We ran HSE06 on r2SCAN+rVV10 geometries on monoclinic ZrO2 of space group P21/c doped with Sc at a 3.12% cation-site fraction and Cl at a 1.56% anion-site fraction (stress-free, one quasi-random Zr31ScO63Cl cell) (remark: not checked against measurements) and found that its calculated band-gap energy (counting any defect levels) is 5.3 eV.
When a pair made of C incorporated on the N sublattice and C incorporated on the N sublattice (C_N–C_N) in AlN (charge +4, Cs symmetry, atom: one of the defect's two C, with 1 C and 2 Al as neighbours) is calculated with r²SCAN, the largest principal self-force constant with all other atoms frozen is 75.0 eV/Å², the on-site force constant along the intermediate principal axis (all other atoms fixed) is 12.3 eV/Å² and the lowest eigenvalue of the single-atom Hessian (all other atoms frozen) is 2.75 eV/Å².
We ran a mean-field microkinetic model on RPBE//rev-vdW-DF2 (worse than guessing on published processes) on HfSi by thermal ALD from Hf(N(CH3)2)4 (first pulse) and SiH3CH3 (second pulse) on the Si-terminated HfSi(210) surface (axes b < c < a) (doses: 10 Pa for 2 s then 100 Pa for 10 s, with 5 s purges) (remark: this model missed its lab check; growth from the precursor alone may be false; the model has no sink for the precursor's carbon, so any that stays limits growth; saturation is unsure, as dense layers rebuild the surface; no growth of HfSi, with solid C favoured; that may be false, as this functional puts deposition too far uphill) and found that its net per-cycle Hf growth at 400 °C is 0.00 atoms/nm² and its net per-cycle Si growth at 400 °C is 0.00 atoms/nm².
When the band of the Si-O stretch of OH bonded to Si (mixed with the motion of the slab's own bonds; one mode per cell) at the reacting site after the step O-H* + (O)2Hf(C5H5)(NMe2)* → (O)3Hf(C5H5)* + HNMe2 (earlier: HfCp(NMe2)3 binds at O-H and loses NMe2 as HNMe2, then the grafted group loses NMe2 as HNMe2 to another O-H) on amorphous SiO2 with 4.1 OH per nm² (1.5 nm² cell) is calculated with GGA-PBEsol (remark: such values missed their lab check in r2SCAN+rVV10; one small patch, and a learned potential made the glass; the product may have lower forms), the harmonic normal-mode frequency is 962 cm^-1.